Computed values

RPBE//rev-vdW-DF2 gives the formation of Ti(N(CH3)2)2Cl* and AlH3Cl* from Ti(N(CH3)2)2Cl2* and AlH3* on the Al termination of Al3Ti(110) (remark: this method puts whole depositions too far uphill) a surface reaction energy ΔE, each adsorbate in its own cell of -0.24 eV. rev-vdW-DF2 predicts that the reaction CH3NH2* → CH2NH2* + H* on Si-terminated TaSi2(10-12) (remark: not checked against measurements) has a surface reaction energy ΔE, each adsorbate in its own cell of -0.29 eV. RPBE//rev-vdW-DF2 predicts that the reaction SiHOH* → OH* + SiH* on Mo(110) (remark: not checked against measurements) has a surface reaction energy ΔE, each adsorbate in its own cell of -0.05 eV. optB88-vdW//rev-vdW-DF2 predicts that the reaction SiI3N(C(CH3)(NCH3))(CH3)* → Me-amd* + SiI3* on Si-terminated NiSi2(111) (Me-amd: N,N'-dimethylacetamidinate) (remark: not checked against measurements; a lower, chelated state may have been missed) has a surface reaction energy ΔE, each adsorbate in its own cell of -1.51 eV. optB88-vdW//rev-vdW-DF2 predicts that CHCHCHCHCH_ad → CHCHCCHCH_ad + H_ad on TiSi2(021) (C49 phase, Si termination, axes b > c > a) (remark: not checked against measurements) has a surface reaction energy ΔE, each adsorbate in its own cell of -0.90 eV. rev-vdW-DF2 gives the reaction Rh(acac)(CO)2* + H* → Rh(CO)2* + Hacac* on Rh(211) (Hacac: acetylacetone (enol), acac: acetylacetonate) (remark: this method puts whole depositions too far uphill) a surface reaction energy ΔE, each adsorbate in its own cell of -0.04 eV. optB88-vdW//r2SCAN+rVV10 gives the reaction HCOOH → CH2O2(CH3)* (in which the surface's Si-C bond parts, with what it took from the surface in brackets) on methylated amorphous SiO2 with 2.8 Si-CH3/nm² and 1.4 OH/nm² (model of SiOCH) (slab cell with a surface area of 1.45 nm²) (remark: not checked against measurements; one patch of a glass that a learned potential made; the slab may have a lower form) a reaction energy from the separated reactants to the adsorbed products of -1.08 eV. rev-vdW-DF2 gives the reaction CHC(O)O* + O* → CC(O)O* + OH* on the Ru(10-15) surface (remark: not checked against measurements) a surface reaction energy ΔE, each adsorbate in its own cell of -0.23 eV. rev-vdW-DF2//r2SCAN+rVV10 predicts that the reaction [C3H4F3S]* + MoO2Cl2 → Cl* + [C3H4F3S]MoO2Cl at a full inhibitor layer of CF3C2H4SH (bound by CF3C2H4SH + OH* → C3H4SF3* + H2O; 2.7 per nm²) on amorphous Al2O3 with 7.2 OH/nm² (slab cell with a surface area of 1.11 nm²) (remark: not checked against measurements; one patch of a glass that a learned potential made; the slab has a lower form) has an overall energy change of reaction from isolated reactants to isolated products of -0.06 eV. r2SCAN+rVV10//rev-vdW-DF2 predicts that the reaction Ta(N(CH3)2)4(NH)* → Ta(N(CH3)2)4N* + H* on N-terminated ε-TaN(10-11) (remark: this method puts whole depositions too far uphill) has a surface reaction energy ΔE, each adsorbate in its own cell of -1.02 eV. optB88-vdW//r2SCAN+rVV10 predicts that the reaction [C4H9S]* + MoF6 → F* + [C4H9S]MoF5* at a full inhibitor layer of butanethiol (bound by BuSH → C4H9S* + ½ H2; 5.6 per nm²) on TiN(100) (clean surface) (slab cell with a surface area of 1.78 nm²) (remark: not checked against measurements; other bonds change too; the reference layer relaxed to a lower form) has an overall energy change of reaction from isolated reactants to isolated products of 0.77 eV. rev-vdW-DF2 gives the reaction AlH(dmap)* → Al(dmap)* + H* on Al-terminated θ-CuAl2(001) (dmap: 1-dimethylamino-2-propoxide) (remark: this method puts whole depositions too far uphill) a surface reaction energy ΔE, each adsorbate in its own cell of 0.39 eV. RPBE//rev-vdW-DF2 predicts that the TiSi(210) surface reaction SiBr4* → SiBr3* + Br* (Si-terminated slab, cell edges b < c < a) (remark: not checked against measurements) has a surface reaction energy ΔE, each adsorbate in its own cell of -1.55 eV. PBE0-D3(BJ) on r2SCAN+rVV10 geometries predicts that the reaction Si-CH3 + NH3 → Si-NH2 + CH4 of one molecule with one Si-CH3 bond in amorphous porous organosilicate (SiCOH) with a 2:3 molar ratio of methyl groups to silicon (Si27C18O45H54 structural model) (min. found across such bonds) (remark: the same calculation in r2SCAN+rVV10 missed its lab check on reaction energies; the glass is a bond-switching model) has a reaction energy ΔE (from the isolated molecule and bare glass, byproduct released as gas, negative if favorable) of -0.71 eV. r2SCAN+rVV10//rev-vdW-DF2 predicts that the reaction RuO3* → RuO2* + O* on Al-terminated RuAl(100) (remark: this method puts whole depositions too far uphill) has a surface reaction energy ΔE, each adsorbate in its own cell of -1.06 eV. HSE06-D3(BJ)//r2SCAN+rVV10 with a ωB97M-V cluster correction predicts that the reaction Cl* + H* → HCl(g) (recombinative desorption) at two neighbouring rebonded atoms at a step's foot (Ge-Cl and Ge-H) on otherwise Cl-covered Si(001)-2×1 with rebonded SB steps (4.73 nm² cell) (remark: not checked against measurements; a state with two lone dangling bonds may have a lower, spin-polarized form) has a surface reaction energy excluding product desorption of 1.90 eV.